First-principles data

DFT (r2SCAN) run on MgZn4SeTe4 in Imm2 finished: E_f = -0.69 eV per atom
hybrid DFT (HSE06) run on K2NaLiZn2Se4 in C222 finished: E_f = -1.11 eV per atom
r2SCAN+D3(BJ)-ATM run on tetragonal Ta₃S₂ in I4/mmm finished: E_f = -0.79 eV per atom
BEEF-vdW run on trigonal InGaNAs in P3m1 finished: E_f = 0.04 eV per atom
DFT (r2SCAN) run on orthorhombic Mg₂SiO₄ in Fddd finished: E_f = -2.98 eV per atom [experiment: Mg2SiO4 (forsterite, Pnma): formation enthalpy -2177 kJ/mol (298.15 K)]
DFT (r2SCAN) run on cubic Rh₂CuGe in Fm-3m finished: E_f = -0.40 eV per atom
DFT (LDA) run on AlNbO4 in Pnc2 (remark: doubtful: it includes the strain energy of another functional's geometry) finished: E_f = -3.23 eV per atom
PET-OMAD-S (machine-learned potential) run on tetragonal CaMgBi in I4/mmm finished: E_f = -0.64 eV per atom
hybrid DFT (HSE06) run on monoclinic RbSiH₂ in C2 finished: E_f = -0.13 eV per atom
DFT-PBEsol run on IrCoZnGa in F-43m finished: E_f = -0.27 eV per atom
DFT (r2SCAN) run on triclinic Ge₂Al₃GaO₈ in P1 finished: E_f = -2.40 eV per atom
r2SCAN+SOC run on monoclinic AuInSn in P2/m finished: E_f = -0.05 eV per atom
DFT (r2SCAN) run on MgCd2Zn2Te5 in R3m finished: E_f = -0.64 eV per atom
DFT (r2SCAN) run on tetragonal VCrW in I4mm finished: E_f = 0.02 eV per atom
DFT (LDA) run on CdFe2SiP in I4mm (remark: doubtful: it includes the strain energy of another functional's geometry) finished: E_f = -0.36 eV per atom
DFT (LDA) run on orthorhombic ordered Ba₀.₅Ca₀.₅Si₂ in C222₁ (remark: doubtful: it includes the strain energy of another functional's geometry) finished: E_f = -0.39 eV per atom
PET-OMat-S (machine-learned potential) run on quaternary Heusler MnCoNiSn in F-43m finished: E_f = -0.14 eV per atom
DFT (r2SCAN) run on orthorhombic ordered Sr₂As₀.₅P₀.₅ in Cmcm finished: E_f = -1.00 eV per atom
DFT-PBEsol run on rhombohedral Li₃MoO₃F₃ in R3 finished: E_f = -2.54 eV per atom
DFT-PBEsol run on Mg2HgZnS4 in P-4m2 finished: E_f = -0.95 eV per atom
SevenNet-0 (machine-learned potential) run on triclinic RbAuSe₂O₈ in P-1 finished: E_f = -0.73 eV per atom
DFT-PBEsol run on trigonal Sb₂Al₂N₃P in P3m1 finished: E_f = -0.35 eV per atom
DFT-PBEsol run on BaPtF6 in R-3m finished: E_f = -2.42 eV per atom
DFT (LDA) run on PbCdSn2Se4 in P2/m finished: E_f = -0.42 eV per atom
optB88-vdW run on tetragonal ZrTi₂Al₄ in I4/mmm finished: E_f = -0.45 eV per atom
rSCAN run on trigonal ZnNbF₆ in P312 (remark: doubtful: it includes the strain energy of another functional's geometry) finished: E_f = -2.95 eV per atom
SCAN run on InGa2AlSb3As in Amm2 (remark: doubtful: it includes the strain energy of another functional's geometry) finished: E_f = -0.21 eV per atom
r2SCAN+rVV10 run on trigonal LaMgNi₂Ga₂ in P-3m1 finished: E_f = -0.49 eV per atom
rSCAN run on orthorhombic ZrHf₃CN₃ in Amm2 (remark: doubtful: it includes the strain energy of another functional's geometry) finished: E_f = -1.84 eV per atom
r2SCAN+rVV10 run on HfMoSe2Te2 in P-6m2 finished: E_f = -0.62 eV per atom
DFT (r2SCAN) run on monoclinic PbSiS₂Se₂ in C2 finished: E_f = -0.39 eV per atom
PET-OMAD-S (machine-learned potential) run on orthorhombic Al₄S₄TeSe in Imm2 finished: E_f = -0.91 eV per atom